Computed values

## Si-N bond scission by aqueous H3PO4 in Si(NH2)2(OH)-NHSiH3 (a model cluster for Si3N4), 2 further explicit waters, etchant at 1 mol/L, associative path
PBE0-D3(BJ)/SMD//B3LYP-D4 results
remark: this method missed its lab check
reactant-complex free energy at 25 °C, referenced to the free reactants: -31.7 kJ mol⁻¹
first transition-state free energy with respect to infinitely separated reactants (silicon–oxygen bond formation and hydrogen transfer, 25 °C): 1.4 kJ mol⁻¹
Gibbs free energy of the first intermediate (adduct) relative to the separated reactants at 25 °C: -66.8 kJ mol⁻¹
ΔG of TS2 vs. separated reactants (Si–O formation, 25 °C): -26.2 kJ mol⁻¹
G_rel of intermediate 2 (adduct, 25 °C, reference: reactants at infinite separation): -42.6 kJ mol⁻¹
Gibbs energy ΔG of transition state 3 (involving 2 hydrogen transfers) at 25 °C referenced to the reactants at infinite separation: -28.7 kJ mol⁻¹

## hydrolysis of the In–As bond in the InAs cluster model In(OH)2(H2O)-AsH2 by H2O in aqueous solution, 6 further explicit waters, in pure water, hydrolysis
LC-ωPBE-D3(BJ)/SMD//B3LYP-D4 results
remark: this method missed its lab check; includes the metal's uptake of water; the metal may hold too few waters
reactant-complex free energy at 25 °C, referenced to the free reactants: -18.7 kJ mol⁻¹
Gibbs free energy of TS1 relative to the separated reactants (2 H transfers) at 25 °C: 66.1 kJ mol⁻¹
ΔG of INT relative to isolated reactants at 25 °C (bond uncleaved, no new non-water ligand on the metal): 8.0 kJ mol⁻¹
Gibbs free energy of TS2 (In–As bond cleavage) relative to the separated reactants at 25 °C: 22.3 kJ mol⁻¹
ΔG of the product complex vs. separated reactants (25 °C): 22.8 kJ mol⁻¹

## acid hydrolysis of the Si-O bond in Si(OH)3-OH by aqueous H3O⁺, 1 further explicit water, etchant at 1 mol/L, associative path
LC-ωPBE-D3(BJ)/SMD//B3LYP-D4 results
remark: this method missed its lab check; with so few waters the separated reactants lie too high, so the etchant seems too reactive
reactant-complex free energy at 25 °C, referenced to the free reactants: 24.2 kJ mol⁻¹
Gibbs free energy of the intermediate (adduct) relative to the separated reactants at 25 °C: 58.7 kJ mol⁻¹
ΔG of the product complex vs. separated reactants (25 °C): 24.4 kJ mol⁻¹

## aqueous cleavage of the Si-Si bond of SiH(OSiH3)(SiH3)-SiH3 (a cluster model of silicon's native oxide) by water (helped by NH3), 3 further explicit waters, etchant at 1 mol/L, associative path
r²SCAN-D4/SMD//B3LYP-D4 results
remark: this method missed its lab check
reactant-complex free energy at 25 °C, referenced to the free reactants: 32.7 kJ mol⁻¹
first transition-state free energy with respect to infinitely separated reactants (silicon–oxygen bond formation and hydrogen transfer, 25 °C): 36.4 kJ mol⁻¹
Gibbs free energy of the first intermediate (adduct) relative to the separated reactants at 25 °C: 38.7 kJ mol⁻¹
G(TS2) − G(separated reactants) for the Si–Si bond-breaking step at 25 °C: 50.7 kJ mol⁻¹
G_rel of intermediate 2 after bond scission and attachment of a new group to the center (25 °C, reference: separated reactants): 38.8 kJ mol⁻¹
free energy of the H-transfer transition state TS3 relative to the isolated reactants at 25 °C: 31.6 kJ mol⁻¹

## acid attack by aqueous H3O⁺ on the silicon nitride model cluster Si(NH2)3-NH2 with hydrolysis of its Si–N bond, 2 further explicit waters, etchant at 1 mol/L, associative path
PBE0-D3(BJ)/SMD//B3LYP-D4 results
remark: this method missed its lab check
reactant-complex free energy at 25 °C, referenced to the free reactants: -42.2 kJ mol⁻¹
ΔG_TS1 relative to the sum of the isolated reactants (Si–O bond making, T = 25 °C): -21.7 kJ mol⁻¹
Gibbs free energy of the first intermediate (adduct) relative to the separated reactants at 25 °C: -35.3 kJ mol⁻¹
free energy of the second transition state (3 hydrogen transfers) with respect to the isolated reactants at 25 °C: -30.4 kJ mol⁻¹
G_rel of intermediate 2 (adduct, 25 °C, reference: reactants at infinite separation): -105.9 kJ mol⁻¹
Gibbs free energy change from the isolated reactants to transition state 3 (silicon–nitrogen bond scission) at 25 °C: -69.6 kJ mol⁻¹

## scission of the Si-N bond of Si(OH)3-NHSiH3 (a Si3N4 model cluster) by HF2⁻ in aqueous solution, 6 further explicit waters, etchant at 1 mol/L, associative path
LC-ωPBE-D3(BJ)/SMD//B3LYP-D4 results
remark: this method missed its lab check
reactant-complex free energy at 25 °C, referenced to the free reactants: 14.7 kJ mol⁻¹
ΔG_TS1 relative to the sum of the isolated reactants (Si–F bond making, T = 25 °C): 54.7 kJ mol⁻¹
Gibbs free energy of the intermediate (adduct) relative to the separated reactants at 25 °C: 2.1 kJ mol⁻¹
Gibbs free energy of TS2 (Si–N bond cleavage) relative to the separated reactants at 25 °C: 9.0 kJ mol⁻¹
ΔG of the product complex vs. separated reactants (25 °C): -20.8 kJ mol⁻¹

## aqueous reaction Si(NHSiH3)F2-NHSiH3 + H3PO4 + H3O⁺ (Si–N cleavage, silicon nitride cluster model), 3 further explicit waters, etchant at 1 mol/L, its parts already together, associative path
ωB97M-V/C-PCM//B3LYP-D4 results
remark: this method missed its lab check
reactant-complex free energy at 25 °C, referenced to the free reactants: 43.5 kJ mol⁻¹
ΔG_TS1 relative to the sum of the isolated reactants (Si–O bond making, T = 25 °C): 52.4 kJ mol⁻¹
Gibbs free energy of the first intermediate (adduct) relative to the separated reactants at 25 °C: 26.7 kJ mol⁻¹
G_rel of intermediate 2 (adduct, 25 °C, reference: reactants at infinite separation): 10.7 kJ mol⁻¹
ΔG of the product complex vs. separated reactants (25 °C): -43.8 kJ mol⁻¹

## breaking of the Al-N bond in a cluster model of AlN, Al(OH)2(H2O)-NH2, on reaction with OH⁻ in the aqueous phase, 3 further explicit waters, etchant at 1 mol/L, hydrolysis
LC-ωPBE-D3(BJ)/SMD//B3LYP-D4 results
remark: this method missed its lab check; includes the metal's uptake of water; the metal may hold too few waters
reactant-complex free energy at 25 °C, referenced to the free reactants: -8.4 kJ mol⁻¹
free energy barrier to Al–N bond breaking measured from the isolated reactants at 25 °C: -2.3 kJ mol⁻¹
ΔG of the product complex vs. separated reactants (25 °C): -18.6 kJ mol⁻¹

## the aqueous cleavage of the Si-O bond of SiF3-OSn(OH)3 (a cluster model of a silicate of Sn) by HF with H3O⁺, 3 further explicit waters, etchant at 1 mol/L, its parts already together, associative path
ωB97M-V/C-PCM//B3LYP-D4 results
remark: this method missed its lab check; includes the metal's uptake of water; the metal may hold too few waters; forms with a further bridge, which can be much lower, were left out
reactant-complex free energy at 25 °C, referenced to the free reactants: -65.6 kJ mol⁻¹
first transition-state free energy with respect to infinitely separated reactants (silicon–fluorine bond formation and hydrogen transfer, 25 °C): -40.5 kJ mol⁻¹
Gibbs free energy of the first intermediate (adduct) relative to the separated reactants at 25 °C: -59.9 kJ mol⁻¹
Gibbs free energy of the second transition state (H transfer) relative to the separated reactants at 25 °C: -37.2 kJ mol⁻¹
G_rel of intermediate 2 (adduct, 25 °C, reference: reactants at infinite separation): -52.7 kJ mol⁻¹
G(TS3, Si-O forming) − G(separated reactants) at 25 °C: -47.0 kJ mol⁻¹

## the aqueous oxidation of the Si-Si bond of SiH2(OH)-SiH3 (a cluster model of silicon) by ClO⁻, 3 further explicit waters, etchant at 1 mol/L, one-step oxidation
PBE0-D3(BJ)/SMD//B3LYP-D4 results
remark: this method missed its lab check
reactant-complex free energy at 25 °C, referenced to the free reactants: 15.1 kJ mol⁻¹
Gibbs energy of the transition state relative to the separated reactants (2 Si-O bonds form, Si-Si breaks and O-Cl breaks, 25 °C): 41.3 kJ/mol
ΔG of the product complex vs. separated reactants (25 °C): -473.4 kJ mol⁻¹

## aqueous cleavage of the Ge-O bond in Ge(GeH3)2(OH)-OGeH3 (cluster model of germanium's native oxide) by H3PO4, 3 further explicit waters, etchant at 1 mol/L, associative path
r²SCAN-D4/SMD//B3LYP-D4 results
remark: this method missed its lab check
reactant-complex free energy at 25 °C, referenced to the free reactants: -2.7 kJ mol⁻¹
first transition-state free energy with respect to infinitely separated reactants (germanium–oxygen bond formation and hydrogen transfer, 25 °C): 37.4 kJ mol⁻¹
Gibbs free energy of the first intermediate (adduct) relative to the separated reactants at 25 °C: 21.5 kJ mol⁻¹
Gibbs free energy of the second transition state (H transfer) relative to the separated reactants at 25 °C: 32.2 kJ mol⁻¹
G_rel of intermediate 2 (adduct, 25 °C, reference: reactants at infinite separation): 33.2 kJ mol⁻¹
relative Gibbs energy of transition state 3 (Ge-O cleavage and 2 H transfers, separated reactants = 0, 25 °C): 22.9 kJ mol⁻¹

## the aqueous cleavage of the Ga-N bond of GaCl2(H2O)-NHGa(OH)2(H2O) (a cluster model of GaN) by HF2⁻, 3 further explicit waters, etchant at 1 mol/L, a path on which the metal first binds the new group
ωB97M-V/SMD//B3LYP-D4 results
remark: this method missed its lab check; includes the metal's uptake of water; the metal may hold too few waters; forms with a further bridge, which can be much lower, were left out
reactant-complex free energy at 25 °C, referenced to the free reactants: 0.6 kJ mol⁻¹
ΔG_TS1 relative to the sum of the isolated reactants (Ga–F bond making, T = 25 °C): 17.1 kJ mol⁻¹
Gibbs free energy of the first intermediate (bond intact, new non-water ligand on the metal) relative to the separated reactants at 25 °C: -9.9 kJ mol⁻¹
relative Gibbs energy of TS2 at 25 °C (forming Ga–F bond, 2 H transfers, separated reactants = 0): 4.5 kJ mol⁻¹
G(INT2) − G(separated reactants) at 25 °C (bond intact, new non-aqua ligand on the metal): -20.4 kJ mol⁻¹
Gibbs free energy change from the isolated reactants to transition state 3 (gallium–nitrogen bond scission) at 25 °C: 31.0 kJ mol⁻¹

## Si–N acid hydrolysis with H3O⁺(aq) at SiF2-NH in cyclo-SiF2NH(SiH2NH) (Si3N4 cluster model), 3 further explicit waters, etchant at 1 mol/L, direct path with no adduct
LC-ωPBE-D3(BJ)/SMD//B3LYP-D4 results
remark: this method missed its lab check
reactant-complex free energy at 25 °C, referenced to the free reactants: 34.8 kJ mol⁻¹
ΔG of the product complex vs. separated reactants (25 °C): -106.4 kJ mol⁻¹

## the aqueous oxidation of the Ge-H bond of GeH3-H by H2O2 with F⁻, 3 further explicit waters, etchant at 1 mol/L, its parts already together, one-step oxidation
ωB97M-V/SMD//B3LYP-D4 results
remark: this method missed its lab check
reactant-complex free energy at 25 °C, referenced to the free reactants: 19.3 kJ mol⁻¹
ΔG of the product complex vs. separated reactants (25 °C): -337.2 kJ mol⁻¹

## aqueous OH⁻ attack breaking the Ge-O bond of GeH(SiH3)2-OH (SiGe cluster model), 3 further explicit waters, etchant at 1 mol/L, associative path
ωB97M-V/SMD//B3LYP-D4 results
remark: this method missed its lab check
reactant-complex free energy at 25 °C, referenced to the free reactants: 12.9 kJ mol⁻¹
first transition-state free energy with respect to infinitely separated reactants (germanium–oxygen bond formation and hydrogen transfer, 25 °C): 32.7 kJ mol⁻¹
Gibbs free energy of the intermediate (adduct) relative to the separated reactants at 25 °C: 29.5 kJ mol⁻¹
relative Gibbs energy of TS2 (Ge-O cleavage and H transfer, 25 °C, separated reactants = 0): 36.9 kJ mol⁻¹
ΔG of the product complex vs. separated reactants (25 °C): 12.6 kJ mol⁻¹

## Si-Si cleavage by NH2O⁻(aq) in silicon modeled as the SiH3-SiH3 cluster, 3 further explicit waters, etchant at 1 mol/L, associative path
PBE0-D3(BJ)/SMD//B3LYP-D4 results
remark: this method missed its lab check
reactant-complex free energy at 25 °C, referenced to the free reactants: 23.2 kJ mol⁻¹
Gibbs free energy of the first intermediate (adduct) relative to the separated reactants at 25 °C: 11.6 kJ mol⁻¹
G_rel of intermediate 2 after bond scission and attachment of a new group to the center (25 °C, reference: separated reactants): 52.4 kJ mol⁻¹
free energy of the H-transfer transition state TS3 relative to the isolated reactants at 25 °C: 48.6 kJ mol⁻¹
ΔG of the product complex vs. separated reactants (25 °C): -55.4 kJ mol⁻¹

## breaking of the germanium–germanium bond in Ge(GeH3)3-GeH3 (a molecular model of germanium) by the HF2⁻ anion with the NH4⁺ cation in water, 3 further explicit waters, etchant at 1 mol/L, its parts already together, direct path with no adduct
r²SCAN-D4/SMD//B3LYP-D4 results
remark: this method missed its lab check
reactant-complex free energy at 25 °C, referenced to the free reactants: 27.5 kJ mol⁻¹
TS Gibbs energy relative to the separated reactants at 25 °C (Ge-F formation, Ge-Ge rupture, H transfer): 168.4 kJ mol⁻¹
ΔG of the product complex vs. separated reactants (25 °C): 64.3 kJ mol⁻¹

## aqueous reaction Si(NH2)2(OH)-NHSiH3 + H3PO4 + H3O⁺ (Si–N cleavage, silicon nitride cluster model), 3 further explicit waters, etchant at 1 mol/L, its parts already together, associative path
PBE0-D3(BJ)/SMD//B3LYP-D4 results
remark: this method missed its lab check
reactant-complex free energy at 25 °C, referenced to the free reactants: -35.7 kJ mol⁻¹
ΔG_TS1 relative to the sum of the isolated reactants (Si–O bond making, T = 25 °C): -27.5 kJ mol⁻¹
Gibbs free energy of the second transition state (H transfer) relative to the separated reactants at 25 °C: -51.2 kJ mol⁻¹
G_rel of intermediate 2 (adduct, 25 °C, reference: reactants at infinite separation): -65.8 kJ mol⁻¹
free energy of the H-transfer transition state TS3 relative to the isolated reactants at 25 °C: -55.2 kJ mol⁻¹

## breaking of the Ga-N bond in a cluster model of GaN, Ga(OH)F(H2O)-NHGa(OH)2(H2O), on reaction with OH⁻ in the aqueous phase, 3 further explicit waters, etchant at 1 mol/L, hydrolysis
PBE0-D3(BJ)/SMD//B3LYP-D4 results
remark: this method missed its lab check; includes the metal's uptake of water; the metal may hold too few waters; forms with a further bridge, which can be much lower, were left out
reactant-complex free energy at 25 °C, referenced to the free reactants: -48.0 kJ mol⁻¹
free energy barrier to Ga–N bond breaking measured from the isolated reactants at 25 °C: 8.3 kJ mol⁻¹
ΔG of the product complex vs. separated reactants (25 °C): -58.1 kJ mol⁻¹

## the aqueous cleavage of the Si-Ge bond of Si(GeH3)(OH)2-GeH3 (a cluster model of SiGe) by OH⁻, 6 further explicit waters, etchant at 1 mol/L, associative path
ωB97M-V/SMD//B3LYP-D4 results
remark: this method missed its lab check
reactant-complex free energy at 25 °C, referenced to the free reactants: -24.6 kJ mol⁻¹
first transition-state free energy with respect to infinitely separated reactants (silicon–oxygen bond formation and hydrogen transfer, 25 °C): 33.0 kJ mol⁻¹
Gibbs free energy of the first intermediate (adduct) relative to the separated reactants at 25 °C: -1.1 kJ mol⁻¹
Gibbs free energy of TS2 (Si–Ge bond cleavage) relative to the separated reactants at 25 °C: 0.3 kJ mol⁻¹
G_rel of intermediate 2 after bond scission and attachment of a new group to the center (25 °C, reference: separated reactants): -41.0 kJ mol⁻¹
free energy of the H-transfer transition state TS3 relative to the isolated reactants at 25 °C: -29.7 kJ mol⁻¹

## aqueous cleavage of the Si-H bond of Si(OH)-H on an edge of a ten-atom cage cut from silicon and capped with H, as on a (100) face (a cluster model of silicon) by OH⁻ with N(CH3)4⁺, 3 further explicit waters, etchant at 1 mol/L, its parts already together, associative path
ωB97M-V/C-PCM//B3LYP-D4 results
remark: this method missed its lab check
reactant-complex free energy at 25 °C, referenced to the free reactants: -19.9 kJ mol⁻¹
ΔG_TS1 relative to the sum of the isolated reactants (Si–O bond making, T = 25 °C): 19.7 kJ mol⁻¹
Gibbs free energy of the intermediate (adduct) relative to the separated reactants at 25 °C: -6.2 kJ mol⁻¹
Gibbs free energy of TS2 (Si–H bond cleavage with H transfer) relative to the separated reactants at 25 °C: 30.8 kJ mol⁻¹
ΔG of the product complex vs. separated reactants (25 °C): -108.5 kJ mol⁻¹

## the aqueous cleavage of the Si-Si bond of Si(SiH3)(OH)2-SiH3 (a cluster model of silicon) by OH⁻, no further explicit waters, etchant at 1 mol/L, associative path
r²SCAN-D4/SMD//B3LYP-D4 results
remark: this method missed its lab check; with so few waters the separated reactants lie too high, so the etchant seems too reactive
reactant-complex free energy at 25 °C, referenced to the free reactants: -66.4 kJ mol⁻¹
ΔG_TS1 relative to the sum of the isolated reactants (Si–O bond making, T = 25 °C): -9.3 kJ mol⁻¹
Gibbs free energy of the first intermediate (adduct) relative to the separated reactants at 25 °C: -49.2 kJ mol⁻¹
G(TS2) − G(separated reactants) for the Si–Si bond-breaking step at 25 °C: -47.2 kJ mol⁻¹
G_rel of intermediate 2 after bond scission and attachment of a new group to the center (25 °C, reference: separated reactants): -81.9 kJ mol⁻¹
free energy of the H-transfer transition state TS3 relative to the isolated reactants at 25 °C: -85.0 kJ mol⁻¹

## hydrolysis of the Ge–O bond of Ge(OH)3-OSiH3 (a cluster model of SiGe oxide) in aqueous solution, 6 further explicit waters, in pure water, associative path
PBE0-D3(BJ)/SMD//B3LYP-D4 results
remark: this method missed its lab check
reactant-complex free energy at 25 °C, referenced to the free reactants: 8.1 kJ mol⁻¹
Gibbs free energy of the first intermediate (adduct) relative to the separated reactants at 25 °C: 27.0 kJ mol⁻¹
G_rel of intermediate 2 (adduct, 25 °C, reference: reactants at infinite separation): 33.0 kJ mol⁻¹
free energy of the H-transfer transition state TS3 relative to the isolated reactants at 25 °C: 41.0 kJ mol⁻¹
ΔG(separated reactants → adduct IM3) at 25 °C: 38.3 kJ mol⁻¹
ΔG‡ of TS4 (Ge–O bond scission) measured from the separated reactants at 25 °C: 41.6 kJ mol⁻¹

## H3PO4 attack on a Ga(OH)F(H2O)-OGa(OH)2(H2O) cluster representing Ga2O3 with Ga–O bond rupture in aqueous medium, 3 further explicit waters, etchant at 1 mol/L, a path on which the metal first binds the new group
ωB97M-V/SMD//B3LYP-D4 results
remark: this method missed its lab check; includes the metal's uptake of water; the metal may hold too few waters; forms with a further bridge, which can be much lower, were left out
reactant-complex free energy at 25 °C, referenced to the free reactants: -52.1 kJ mol⁻¹
ΔG_TS1 relative to the sum of the isolated reactants (Ga–O bond making, T = 25 °C): -24.8 kJ mol⁻¹
free energy at 25 °C of the intermediate with the bond unbroken and a new non-aqua ligand on the metal centre, relative to the isolated reactants: -69.0 kJ mol⁻¹
Gibbs free energy of TS2 (Ga–O bond cleavage) relative to the separated reactants at 25 °C: -11.7 kJ mol⁻¹
ΔG of the product complex vs. separated reactants (25 °C): -57.9 kJ mol⁻¹